bare bixbyite Sc2O3(111), reaction Sc* + CF3COOH(g) → Sc(CF3COO)* + H* (on O) at a top Sc atom (originally bonded to 5 O), 1.67 nm² cell
functional: ωB97M-V//r²SCAN+rVV10
remark: not checked against measurements; a state may be metastable
reaction energy of the ligand's uptake: -2.74 eV

GaF3(01-12) carrying one additional GaF3 formula unit, reaction Ga(CH3)* + F* + CH4(g) → Ga(CH3)2* + HF(g) at the added Ga atom (originally bonded to 6 F), simulation cell with a 2.01 nm² cross-section parallel to the surface
functional: rev-vdW-DF2//r²SCAN+rVV10
remark: not checked against measurements; a state may be metastable
reaction energy of the ligand's uptake: 0.98 eV

α-AlF3(11-20), reaction Al(hfac)2* + F* + Hhfac(g) → Al(hfac)3* + HF(g) at a top Al atom (originally bonded to 5 F), 1.39 nm² cell
functional: rev-vdW-DF2//r²SCAN+rVV10
remark: not checked against measurements; a state may be metastable
reaction energy of the ligand's uptake: 1.36 eV

β-ZrF4 (100) facet, reaction ZrCl* + F* + SiCl4(g) → ZrCl2* + SiFCl3(g) at a top Zr atom (originally bonded to 6 F), simulation cell with a 1.54 nm² cross-section parallel to the surface
functional: rev-vdW-DF2//r²SCAN+rVV10
remark: not checked against measurements
reaction energy of the ligand's uptake: -0.10 eV

Cl-covered monoclinic HfO2(-111), 9.2 Cl atoms/nm², reaction HfBr* + Cl* + HBr(g) → HfBr2* + HCl(g) at a top Hf atom (originally bonded to 4 O and 3 Cl), simulation cell with a 1.31 nm² cross-section parallel to the surface
functional: RPBE//r²SCAN+rVV10
remark: not checked against measurements; includes the strain of a crowded layer; may include a rearrangement of the surface
reaction energy of the ligand's uptake: 0.08 eV

(100) ScF3 at the fivefold site, reaction Sc(OCH3)2* + F* + CH3OH(g) → Sc(OCH3)3* + HF(g) at a top Sc atom (originally bonded to 5 F), simulation cell with a 1.62 nm² cross-section parallel to the surface
functional: rev-vdW-DF2//r²SCAN+rVV10
remark: not checked against measurements; a state may be metastable
reaction energy of the ligand's uptake: 0.83 eV

InF3 (01-12) surface, reaction In* + F* + CH3OH(g) → In(OCH3)* + HF(g) at a top In atom (originally bonded to 6 F), simulation cell with a 1.17 nm² cross-section parallel to the surface
functional: rev-vdW-DF2//r²SCAN+rVV10
remark: not checked against measurements
reaction energy of the ligand's uptake: 0.07 eV

YF3(010), reaction Y(Me2amd)* + F* + H(Me2amd)(g) → Y(Me2amd)2* + HF(g) (Me2amd = N,N'-dimethylacetamidinate) at a top Y atom (originally bonded to 8 F), 1.66 nm² cell
functional: RPBE//r²SCAN+rVV10
remark: not checked against measurements; a state may be metastable
reaction energy of the ligand's uptake: 2.33 eV

β-ZrF4 (-111) facet, reaction ZrBr* + F* + SiBr4(g) → ZrBr2* + SiFBr3(g) at a top Zr atom (originally bonded to 6 F), simulation cell with a 1.80 nm² cross-section parallel to the surface
functional: ωB97M-V//r²SCAN+rVV10
remark: not checked against measurements; a state may be metastable
reaction energy of the ligand's uptake: 0.07 eV

fluorinated β-Ga2O3(010) with 11.6 F/nm², reaction Ga(py)* + pyridine(g) → Ga(py)2* (py = pyridine) at a top Ga atom (originally bonded to 3 F and 2 O), simulation cell with a 1.37 nm² cross-section parallel to the surface
functional: HSE06-D3(BJ)//r²SCAN+rVV10
remark: not checked against measurements; a state may be metastable; crowded by its periodic images; the surface is metastable, as it has a lower form
reaction energy of the ligand's uptake: -0.17 eV

clean hexagonal La2O3(0001) surface, reaction La* + Hacac(g) → La(acac)* + H* (on O) at a top La atom (originally bonded to 6 O), simulation cell with a 1.20 nm² cross-section parallel to the surface
functional: ωB97M-V//r²SCAN+rVV10
remark: not checked against measurements
reaction energy of the ligand's uptake: -2.03 eV

amorphous-phase SiO2, θ(F) = 4.1 nm⁻², reaction Si* + F* + CH4(g) → Si(CH3)* + HF(g) at a top Si atom (originally bonded to 3 O and 1 F), simulation cell with a 1.45 nm² cross-section parallel to the surface
functional: rev-vdW-DF2//r²SCAN+rVV10
remark: not checked against measurements; one patch of a glass that a learned potential made
reaction energy of the ligand's uptake: 1.34 eV